Relaxed structures from a DFT study of Si on Hf's site near the interface of orthorhombic Hf0.5Zr0.5O2(100) on amorphous SiO2

They can include metastable forms and reference structures, such as a clean host or a free molecule. Learned potentials proposed many of the starting structures, and made any amorphous part.

A periodic cell (Hf24O174Si38Zr25, charge -2), relaxed in r2SCAN:
261
Lattice="11.3069 0 0 0.0483 11.343 0 0 0 25.8547" pbc="T T T"
O 11.18 10.235 0.006
O 6.717 1.038 0.126
O 2.85 6.001 0.117
O 4.909 7.641 0.214
O 7.235 8.829 0.241
O 9.296 1.857 0.268
O 4.863 4.11 0.34
O 0.329 6.772 0.284
O 2.426 10.919 0.382
Zr 9.094 4.101 0.925
Zr 2.384 1.817 0.968
Hf 1.077 4.978 0.977
Hf 3.531 9.313 1.115
Zr 11.272 8.582 1.188
Hf 5.873 2.763 1.315
Zr 4.611 5.816 1.276
Zr 6.816 10.68 1.282
Hf 10.446 0.578 1.424
Hf 8.198 7.375 1.383
O 8.781 10.714 1.708
O 4.226 1.577 1.761
O 10.898 3.664 1.798
O 6.567 6.172 1.808
O 1.838 8.417 1.867
O 0.916 1.05 2.445
O 7.653 3.288 2.366
O 1.989 3.37 2.431
O 5.297 10.052 2.408
O 8.862 5.582 2.547
O 9.883 7.895 2.543
O 3.128 5.548 2.6
O 4.131 7.876 2.649
O 6.455 0.993 2.7
O 11.011 10.207 2.671
O 5.24 4.029 2.932
O 0.655 6.097 2.893
O 7.458 8.648 2.937
O 2.991 10.678 2.999
O 9.763 1.594 3.067
Zr 4.589 0.485 3.631
Zr 0.227 2.819 3.618
Zr 7.027 5.088 3.623
Zr 2.397 7.301 3.628
Zr 9.251 9.655 3.728
Hf 7.926 1.778 3.983
Hf 3.386 4.052 3.994
Hf 10.269 6.266 4.007
Hf 5.627 8.556 3.965
Hf 1.237 10.846 3.987
O 3.468 1.96 4.427
O 5.789 6.498 4.414
O 10.295 4.205 4.462
O 1.21 8.76 4.468
O 8.06 11.062 4.487
O 0.479 1.246 5.019
O 7.255 3.507 4.967
O 9.536 8.052 5.04
O 5.03 10.301 5.032
O 2.718 5.777 5.085
O 1.645 3.524 5.2
O 8.44 5.785 5.192
O 3.91 8.046 5.241
O 6.135 1.244 5.255
O 10.694 10.339 5.26
O 4.654 4.221 5.645
O 6.94 8.774 5.638
O 9.147 1.962 5.697
O 0.166 6.487 5.669
O 2.454 11.044 5.69
Zr 2.277 1.778 6.303
Zr 9.061 4.031 6.282
Zr 4.534 6.308 6.276
Zr 0.045 8.583 6.284
Zr 6.83 10.86 6.282
Hf 10.341 0.595 6.618
Hf 5.801 2.824 6.606
Hf 8.087 7.384 6.593
Hf 3.619 9.65 6.63
Hf 1.327 5.097 6.661
O 6.391 6.204 7.044
O 10.901 3.957 7.119
O 1.899 8.509 7.093
O 8.664 10.785 7.148
O 4.106 1.666 7.163
O 0.82 1.063 7.596
O 7.563 3.371 7.558
O 9.871 7.888 7.624
O 3.109 5.628 7.666
O 5.395 10.185 7.674
O 8.717 5.641 7.849
O 4.253 7.934 7.837
O 11.018 10.173 7.831
O 6.51 1.099 7.868
O 1.927 3.364 7.897
O 9.748 1.735 8.347
O 5.191 3.927 8.31
O 0.693 6.246 8.305
O 7.49 8.53 8.27
O 3.034 10.734 8.365
Zr 6.881 5.136 8.878
Zr 2.473 7.401 8.89
Zr 9.212 9.657 8.889
Zr 4.769 0.569 9.008
Zr 0.125 2.879 8.964
Hf 10.169 6.319 9.211
Hf 1.2 10.823 9.169
Hf 7.895 1.831 9.293
Hf 5.664 8.646 9.276
Hf 3.421 4.005 9.366
O 5.74 6.608 9.668
O 1.211 8.761 9.656
O 10.309 4.334 9.8
O 3.496 1.926 9.916
O 8.426 11.214 9.968
O 0.553 1.203 10.132
O 7.412 3.614 10.091
O 2.603 5.812 10.229
O 9.561 8.09 10.241
O 5.017 10.316 10.325
O 6.234 1.151 10.438
O 10.745 10.318 10.386
O 8.358 5.903 10.492
O 3.846 8.111 10.506
O 1.594 3.51 10.629
O 7.101 8.952 10.829
O 4.602 4.411 10.895
O 11.312 6.561 10.996
O 9.163 2.17 11.103
O 2.307 10.912 11.114
Zr 4.459 6.301 11.417
Zr 2.204 1.59 11.511
Zr 0.117 8.631 11.456
Hf 10.005 0.413 11.645
Zr 8.735 4.136 11.574
Zr 6.784 10.885 11.624
Hf 1.196 5.26 11.827
Hf 8.211 7.509 11.841
O 6.322 6.542 12.234
O 1.825 8.343 12.302
Hf 3.425 9.531 12.255
O 10.789 4.024 12.469
O 8.432 11.244 12.606
O 0.275 1.507 12.655
O 2.97 5.909 12.818
O 9.874 8.064 12.944
O 3.481 1.25 13.03
O 10.862 10.287 12.953
O 5.191 10.666 13.058
Si 6.264 3.29 13.246
O 8.479 5.615 13.152
O 4.574 7.981 13.196
O 1.884 3.4 13.263
O 6.121 1.623 13.408
Si 0.26 2.948 13.367
O 7.258 8.557 13.378
Si 6.068 7.516 13.572
O 4.614 3.677 13.68
O 0.746 5.967 13.732
Si 4.807 0.739 13.809
Si 10.287 9.221 14.036
O 2.701 9.991 14.114
Si 2.22 6.25 14.284
Si 3.168 3.66 14.375
O 7.031 3.904 14.618
Si 7.668 5.388 14.565
O 6.455 6.498 14.795
O 11.058 2.855 14.858
O 0.296 8.8 14.858
Si 1.881 9.06 15.126
O 2.824 5.025 15.165
O 2.518 7.564 15.158
O 9.161 9.49 15.178
O 4.718 0.785 15.462
O 2.887 2.527 15.506
O 8.718 5.522 15.774
O 0.475 0.466 15.929
Si 11.128 1.915 16.154
Si 4.101 1.966 16.407
O 9.582 1.688 16.578
O 5.086 3.256 16.644
O 1.808 9.686 16.657
Si 9.281 9.1 16.752
Si 9.559 5.998 17.039
O 9.798 7.582 16.954
Si 0.622 10.684 17.109
O 10.909 5.122 17.207
O 0.622 2.735 17.292
O 7.575 3.151 17.421
O 10.453 10.033 17.378
O 7.827 9.271 17.512
Si 6.107 3.644 17.83
O 3.656 1.521 17.915
Si 8.784 2.215 17.871
Si 11.174 3.847 18.181
O 6.218 5.216 18.258
O 8.807 5.64 18.415
O 0.885 0.132 18.5
O 8.183 0.938 18.644
O 9.837 3.094 18.751
Si 7.104 8.992 18.959
O 5.61 2.789 19.119
Si 7.419 5.879 19.16
O 5.479 9.096 19.206
Si 4.27 1.917 19.375
O 0.782 4.277 19.416
O 7.362 7.466 19.376
O 1.306 6.894 19.68
O 0.633 9.405 19.931
Si 0.378 10.989 19.939
Si 8.508 0.119 19.991
O 7.782 10.046 19.99
O 4.692 0.563 20.132
O 10.124 11.238 20.135
O 3.324 2.718 20.441
Si 1.21 5.447 20.408
O 3.101 8.71 20.445
Si 1.548 8.252 20.537
O 7.5 5.155 20.591
Si 4.707 8.802 20.624
O 2.674 5.164 21.001
O 1.059 0.419 21.137
O 8.054 1.036 21.218
O 5.109 4.392 21.282
O 5.237 7.454 21.357
Si 3.593 3.949 21.495
Si 4.707 0.185 21.711
O 0.18 5.549 21.654
O 5.073 9.956 21.702
Si 6.593 4.658 21.821
O 0.97 8.005 22.038
O 3.302 0.451 22.401
Si 7.279 1.693 22.438
O 7.234 3.297 22.378
O 5.796 1.065 22.512
Si 1.724 0.659 22.575
Si 0.412 6.673 22.809
Si 5.446 7.059 22.922
O 6.474 5.803 22.957
O 1.406 2.143 23.142
O 3.379 3.695 23.081
O 4.046 6.731 23.626
O 10.36 6.782 23.663
O 6.133 8.28 23.748
O 1.249 10.917 23.665
O 8.12 1.349 23.777
O 1.592 6.285 23.815
Si 2.5 2.851 24.161
Si 2.795 6.984 24.664
O 3.295 1.717 24.967
O 2.629 8.506 25.165
Si 7.922 1.873 25.274
Si 10.17 6.431 25.259
Si 5.84 8.688 25.27
Si 1.131 11.078 25.258
O 1.851 3.573 25.503
O 10.674 4.792 25.503
O 7.427 3.38 25.588
O 5.173 10.111 25.657
O 0.567 1.203 25.762
O 8.619 5.881 25.785
O 9.659 7.972 25.849

A periodic cell (Hf24O174Si38Zr25, charge -2), relaxed in r2SCAN:
261
Lattice="11.3069 0 0 0.0483 11.343 0 0 0 25.8547" pbc="T T T"
O 11.241 10.216 0.004
O 6.779 1.01 0.121
O 2.89 5.979 0.119
O 9.355 1.831 0.243
O 4.954 7.621 0.193
O 7.287 8.792 0.216
O 0.381 6.743 0.28
O 4.901 4.076 0.373
O 2.495 10.905 0.358
Zr 2.457 1.805 0.941
Zr 9.161 4.073 0.932
Hf 1.129 4.952 0.979
Hf 3.591 9.298 1.115
Zr 0.038 8.559 1.175
Hf 5.941 2.737 1.331
Zr 4.672 5.811 1.266
Zr 6.889 10.648 1.27
Hf 10.512 0.56 1.417
Hf 8.264 7.35 1.38
O 4.293 1.537 1.737
O 8.853 10.688 1.698
O 10.97 3.627 1.799
O 6.633 6.136 1.805
O 1.904 8.392 1.876
O 1 1.024 2.428
O 7.735 3.26 2.38
O 2.072 3.35 2.436
O 5.375 10.024 2.401
O 8.945 5.557 2.541
O 9.964 7.867 2.534
O 3.238 5.521 2.624
O 4.21 7.851 2.632
O 6.529 0.965 2.691
O 11.083 10.184 2.663
O 0.748 6.062 2.888
O 7.535 8.626 2.917
O 5.333 3.961 2.974
O 3.069 10.641 2.977
O 9.841 1.57 3.06
Zr 4.667 0.457 3.615
Zr 0.321 2.783 3.616
Zr 7.118 5.052 3.626
Zr 2.489 7.278 3.634
Zr 9.331 9.625 3.722
Hf 8.002 1.758 3.983
Hf 3.484 4.017 4.008
Hf 10.368 6.237 4.006
Hf 5.708 8.532 3.959
Hf 1.315 10.817 3.971
O 3.546 1.924 4.417
O 5.874 6.465 4.409
O 10.399 4.172 4.467
O 1.301 8.739 4.473
O 8.138 11.039 4.479
O 0.562 1.211 5.001
O 7.351 3.487 4.992
O 9.637 8.017 5.026
O 5.123 10.285 5.024
O 2.824 5.751 5.098
O 6.204 1.246 5.242
O 1.754 3.486 5.235
O 8.543 5.738 5.164
O 3.994 8.031 5.22
O 10.775 10.306 5.246
O 7.028 8.732 5.61
O 9.226 1.925 5.681
O 4.725 4.176 5.704
O 0.278 6.457 5.67
O 2.555 11.026 5.668
Zr 2.376 1.73 6.303
Zr 9.177 3.993 6.279
Zr 4.652 6.29 6.273
Zr 0.137 8.572 6.295
Zr 6.914 10.849 6.268
Hf 10.421 0.551 6.618
Hf 5.895 2.789 6.63
Hf 8.187 7.332 6.556
Hf 3.719 9.637 6.626
Hf 1.462 5.08 6.665
O 6.505 6.085 7.024
O 11.049 3.93 7.098
O 2.007 8.511 7.107
O 4.191 1.667 7.191
O 8.733 10.72 7.156
O 0.908 1.052 7.565
O 7.641 3.363 7.594
O 9.956 7.876 7.6
O 3.254 5.592 7.69
O 5.499 10.156 7.673
O 6.61 1.072 7.807
O 8.892 5.597 7.794
O 4.381 7.905 7.784
O 11.089 10.153 7.825
O 2.073 3.37 8.014
O 7.546 8.39 8.206
O 9.829 1.78 8.253
O 0.85 6.258 8.285
O 3.133 10.734 8.354
O 5.337 3.807 8.551
Zr 0.176 2.877 8.945
Zr 7.057 5.124 8.902
Zr 2.613 7.373 8.881
Zr 9.166 9.618 8.939
Zr 4.907 0.56 9.013
Hf 10.327 6.352 9.148
Hf 1.282 10.771 9.135
Hf 7.99 1.956 9.249
Hf 5.742 8.59 9.262
Hf 3.521 3.938 9.439
O 5.759 6.51 9.712
O 1.328 8.729 9.662
O 10.551 4.429 9.783
O 8.585 11.298 9.949
O 3.619 1.919 10.012
O 0.641 1.191 10.069
O 9.739 8.047 10.21
O 2.824 5.733 10.297
O 5.194 10.305 10.309
O 6.362 1.213 10.353
O 8.407 5.952 10.362
O 3.928 8.094 10.391
O 10.829 10.291 10.375
O 7.426 9.072 10.553
O 1.703 3.5 10.712
O 9.346 2.258 10.862
O 0.211 6.604 10.978
O 2.309 10.91 11.089
Zr 8.867 4.173 11.407
Hf 10.023 0.456 11.53
Zr 2.176 1.587 11.486
O 4.761 4.364 11.484
Zr 4.463 6.479 11.517
Zr 0.255 8.671 11.464
Zr 6.905 10.879 11.607
Hf 8.336 7.553 11.73
O 7.111 3.7 11.929
Hf 1.251 5.247 11.878
O 6.352 6.907 12.173
O 1.933 8.544 12.417
O 10.792 4.083 12.467
O 8.403 0.213 12.58
O 0.249 1.54 12.558
Hf 3.359 9.92 12.608
Si 5.676 3.644 12.801
O 2.991 6.009 12.934
O 9.909 8.161 12.894
O 10.855 10.39 12.944
O 5.855 1.979 13.033
O 7.267 9.042 13.015
O 3.317 0.926 13.054
O 8.493 5.868 13.05
O 5.347 10.855 13.12
O 4.581 8.269 13.162
Si 0.125 2.923 13.355
O 1.705 3.401 13.409
Si 6.142 7.987 13.436
Si 4.821 0.962 13.72
O 4.202 3.492 13.749
O 0.711 6.062 13.712
O 6.309 4.613 14.038
Si 10.265 9.324 14.003
Si 7.466 5.691 14.311
Si 2.152 6.304 14.353
O 2.651 10.103 14.444
Si 2.88 3.65 14.567
O 6.671 7.109 14.699
O 10.791 2.688 14.78
O 0.23 8.857 14.877
O 9.088 9.587 15.105
O 2.601 5.052 15.299
O 2.457 7.597 15.256
Si 1.781 9.068 15.3
O 4.799 1.022 15.37
O 8.349 5.346 15.638
O 2.688 2.479 15.673
O 0.267 0.358 15.96
Si 10.912 1.816 16.122
Si 4.049 2.021 16.413
O 9.378 1.593 16.573
O 9.539 7.495 16.629
Si 9.111 9.053 16.646
O 4.898 3.402 16.66
Si 9.292 5.915 16.808
O 1.623 9.612 16.844
O 10.652 5.044 16.96
O 0.406 2.701 17.214
Si 0.41 10.622 17.184
O 7.409 3.156 17.296
O 7.668 9.217 17.432
O 10.272 9.892 17.419
Si 8.593 2.219 17.827
Si 5.992 3.726 17.794
O 3.736 1.444 17.91
Si 10.966 3.868 18.043
O 6.107 5.288 18.227
O 8.67 5.672 18.277
O 0.654 0.145 18.528
O 7.995 0.982 18.658
O 9.644 3.131 18.672
Si 6.987 8.977 18.908
O 5.58 2.86 19.102
Si 7.338 5.903 19.118
O 0.574 4.389 19.247
O 5.366 9.067 19.166
Si 4.305 1.906 19.369
O 7.3 7.479 19.393
O 1.203 6.938 19.649
O 7.649 10.048 19.921
Si 8.345 0.129 19.976
O 0.52 9.438 20.007
Si 0.211 11.01 19.991
O 4.812 0.605 20.161
O 9.954 11.24 20.16
Si 1.096 5.459 20.309
O 3.302 2.68 20.399
O 3.015 8.726 20.419
O 7.448 5.116 20.517
Si 1.466 8.27 20.538
Si 4.62 8.799 20.603
O 2.567 5.102 20.844
O 0.887 0.472 21.166
O 7.88 1.008 21.219
O 5.02 4.464 21.223
O 5.16 7.457 21.336
Si 3.52 3.951 21.418
O 0.146 5.53 21.622
Si 4.678 0.182 21.724
O 4.995 9.945 21.686
Si 6.519 4.659 21.755
O 0.953 7.976 22.049
O 3.219 0.471 22.276
O 7.091 3.282 22.343
Si 7.18 1.685 22.468
Si 1.658 0.674 22.557
O 5.722 1.01 22.637
Si 0.419 6.626 22.798
O 6.463 5.813 22.886
Si 5.43 7.064 22.892
O 3.315 3.709 23.01
O 1.363 2.146 23.155
O 4.053 6.715 23.625
O 10.377 6.732 23.664
O 6.141 8.274 23.715
O 1.269 10.903 23.654
O 8.121 1.397 23.75
O 1.61 6.245 23.799
Si 2.497 2.848 24.129
Si 2.803 6.959 24.663
O 3.32 1.712 24.906
O 2.639 8.48 25.17
Si 5.886 8.667 25.25
Si 1.188 11.059 25.25
Si 7.97 1.863 25.271
Si 10.217 6.4 25.262
O 1.896 3.56 25.497
O 10.729 4.762 25.509
O 7.473 3.363 25.616
O 5.226 10.089 25.651
O 0.628 1.185 25.758
O 8.672 5.85 25.787
O 9.717 7.947 25.846

A periodic cell (Hf24O174Si38Zr25, charge -1, net moment 1 μB), relaxed in r2SCAN:
261
Lattice="11.3069 0 0 0.0483 11.343 0 0 0 25.8547" pbc="T T T"
O 11.189 10.224 0.006
O 6.73 1.02 0.147
O 2.859 5.979 0.133
O 4.923 7.622 0.218
O 7.25 8.802 0.246
O 9.307 1.845 0.285
O 0.34 6.743 0.295
O 4.859 4.074 0.387
O 2.441 10.897 0.372
Zr 9.114 4.079 0.941
Zr 2.413 1.799 0.957
Hf 1.088 4.948 0.971
Hf 3.545 9.288 1.107
Zr 11.292 8.565 1.176
Hf 5.894 2.736 1.348
Zr 4.63 5.805 1.28
Zr 6.833 10.655 1.283
Hf 10.466 0.562 1.427
Hf 8.221 7.351 1.388
O 8.798 10.691 1.721
O 4.244 1.541 1.768
O 10.922 3.637 1.812
O 6.59 6.134 1.822
O 1.855 8.396 1.879
O 0.942 1.029 2.441
O 2.021 3.349 2.449
O 7.683 3.264 2.403
O 5.326 10.029 2.421
O 9.912 7.874 2.54
O 3.186 5.525 2.633
O 8.898 5.558 2.555
O 6.474 0.972 2.723
O 4.159 7.861 2.654
O 11.037 10.183 2.664
O 0.698 6.072 2.909
O 5.277 3.97 2.989
O 7.482 8.612 2.952
O 3.016 10.653 3.004
O 9.786 1.565 3.087
Zr 4.615 0.449 3.635
Zr 0.258 2.789 3.623
Zr 7.061 5.052 3.63
Zr 2.428 7.284 3.627
Zr 9.268 9.642 3.719
Hf 7.945 1.752 4.008
Hf 3.422 4.016 4.007
Hf 10.309 6.247 4.004
Hf 5.653 8.537 3.979
Hf 1.256 10.824 3.972
O 3.492 1.919 4.447
O 5.815 6.466 4.433
O 10.346 4.184 4.489
O 1.25 8.746 4.491
O 8.067 11.036 4.503
O 0.514 1.217 5.017
O 7.285 3.489 5.019
O 9.58 8.031 5.033
O 2.753 5.751 5.097
O 5.053 10.281 5.052
O 1.689 3.487 5.235
O 8.478 5.743 5.171
O 10.709 10.331 5.232
O 6.156 1.241 5.306
O 3.941 8.02 5.251
O 9.167 1.939 5.713
O 4.658 4.174 5.713
O 0.192 6.469 5.699
O 6.96 8.742 5.662
O 2.473 11.017 5.705
Zr 2.319 1.724 6.292
Zr 9.098 3.997 6.287
Zr 4.576 6.276 6.27
Zr 0.071 8.607 6.29
Zr 6.855 10.837 6.318
Hf 8.135 7.325 6.544
Hf 10.357 0.552 6.621
Hf 1.362 5.088 6.629
Hf 3.629 9.614 6.638
Hf 5.839 2.802 6.657
O 6.428 6.084 7.033
O 10.963 3.935 7.126
O 1.945 8.453 7.126
O 8.7 10.746 7.136
O 4.128 1.687 7.232
O 0.822 1.091 7.593
O 7.58 3.381 7.646
O 9.896 7.887 7.609
O 3.154 5.572 7.681
O 5.392 10.137 7.701
O 8.826 5.601 7.799
O 11.065 10.163 7.787
O 6.537 1.09 7.907
O 1.97 3.344 7.948
O 4.3 7.882 7.852
O 9.738 1.784 8.33
O 0.808 6.203 8.337
O 7.473 8.245 8.259
O 3.056 10.743 8.372
O 5.23 3.905 8.504
Zr 0.095 2.842 8.935
Zr 6.965 5.185 8.882
Zr 2.546 7.352 8.912
Zr 8.986 9.642 8.944
Zr 4.812 0.529 9.044
Hf 10.262 6.418 9.117
Hf 1.182 10.793 9.122
Hf 3.377 3.932 9.264
Hf 5.707 8.627 9.26
Hf 7.887 1.9 9.358
O 5.708 6.522 9.743
O 1.296 8.746 9.652
O 10.37 4.412 9.791
O 3.575 1.968 9.971
O 8.511 0.028 10.068
O 0.566 1.202 10.097
O 9.744 8.09 10.229
O 7.437 3.694 10.25
O 2.915 5.677 10.332
O 6.261 1.141 10.447
O 8.437 6.017 10.352
O 5.059 10.26 10.42
O 10.806 10.324 10.404
O 3.881 8.107 10.517
O 7.389 9.067 10.616
O 1.626 3.534 10.677
O 0.181 6.562 10.945
O 9.32 2.303 11.041
O 2.343 10.946 11.077
Zr 9.062 4.288 11.37
Zr 2.167 1.601 11.473
Zr 0.217 8.673 11.451
Hf 10.03 0.465 11.603
Zr 4.536 6.425 11.559
Zr 6.9 10.868 11.646
O 5.022 4.36 11.746
Hf 8.374 7.608 11.722
Hf 1.302 5.295 11.895
O 6.469 6.798 12.171
Hf 3.489 9.657 12.206
O 1.935 8.424 12.301
O 10.849 4.109 12.503
O 0.296 1.577 12.614
O 8.385 0.171 12.651
O 9.922 8.179 12.929
O 10.877 10.407 12.95
O 8.679 5.791 12.959
O 3.029 5.965 12.974
O 5.233 10.9 13.037
O 3.323 1.362 13.071
O 5.817 2.048 13.136
Si 5.502 3.643 13.113
O 7.267 8.97 13.116
O 4.661 8.093 13.153
Si 0.193 2.958 13.411
O 1.753 3.515 13.477
Si 6.216 7.828 13.462
Si 4.738 0.959 13.728
O 0.722 6.176 13.674
O 6.841 4.283 13.79
Si 10.33 9.339 14.029
O 2.775 10.114 14.08
O 4.301 3.832 14.175
Si 7.715 5.563 14.258
Si 2.152 6.386 14.354
Si 2.816 3.77 14.735
O 6.744 6.846 14.663
O 10.838 2.761 14.831
O 0.354 8.913 14.823
O 2.582 7.703 15.148
Si 1.942 9.197 15.093
O 9.177 9.58 15.153
O 4.728 1.023 15.379
O 2.44 5.168 15.412
O 8.591 5.264 15.577
O 2.668 2.548 15.769
O 0.273 0.4 15.929
Si 10.919 1.843 16.153
Si 4.037 2.025 16.465
O 9.382 1.63 16.594
O 9.627 7.463 16.627
O 1.86 9.792 16.627
O 4.922 3.379 16.735
Si 9.25 9.035 16.691
Si 9.396 5.889 16.835
O 10.755 5.05 17.079
Si 0.574 10.64 17.11
O 0.423 2.669 17.28
O 7.424 3.177 17.355
O 10.487 9.823 17.394
O 7.826 9.213 17.506
O 3.725 1.436 17.948
Si 8.61 2.232 17.872
Si 6.001 3.706 17.883
Si 11.018 3.837 18.133
O 8.645 5.645 18.231
O 6.097 5.272 18.308
O 0.837 0.098 18.489
O 8.006 0.988 18.692
O 9.665 3.131 18.727
Si 7.094 8.97 18.964
Si 7.365 5.89 19.149
O 5.598 2.806 19.165
O 5.466 9.051 19.198
O 0.641 4.315 19.338
Si 4.299 1.873 19.414
O 7.388 7.464 19.439
O 1.245 6.897 19.668
Si 0.321 10.991 19.937
Si 8.44 0.133 19.988
O 0.582 9.41 19.992
O 7.748 10.045 19.978
O 10.064 11.275 20.032
O 4.771 0.543 20.172
Si 1.141 5.433 20.362
O 3.073 8.687 20.409
O 3.319 2.662 20.453
O 7.495 5.1 20.544
Si 1.517 8.242 20.541
Si 4.677 8.767 20.614
O 2.611 5.099 20.914
O 0.976 0.439 21.14
O 8.036 0.99 21.269
O 5.064 4.426 21.258
O 5.201 7.42 21.352
Si 3.559 3.934 21.468
O 0.16 5.524 21.648
Si 4.702 0.14 21.743
O 5.032 9.906 21.711
Si 6.564 4.636 21.783
O 0.988 7.967 22.053
O 3.265 0.427 22.357
O 7.156 3.259 22.353
Si 7.245 1.661 22.469
Si 1.692 0.651 22.56
O 5.783 0.987 22.59
Si 0.421 6.633 22.811
O 6.485 5.785 22.919
Si 5.445 7.032 22.914
O 1.394 2.131 23.144
O 3.353 3.698 23.06
O 4.057 6.695 23.64
O 10.372 6.748 23.671
O 6.139 8.249 23.745
O 1.241 10.904 23.66
O 8.122 1.369 23.796
O 1.599 6.239 23.82
Si 2.498 2.838 24.148
Si 2.799 6.949 24.668
O 3.304 1.705 24.949
O 2.631 8.472 25.173
Si 7.929 1.865 25.297
Si 10.182 6.405 25.264
Si 5.857 8.662 25.266
Si 1.141 11.065 25.252
O 1.863 3.554 25.503
O 10.687 4.762 25.514
O 7.43 3.367 25.63
O 5.191 10.086 25.659
O 0.584 1.189 25.767
O 8.634 5.855 25.795
O 9.674 7.949 25.849
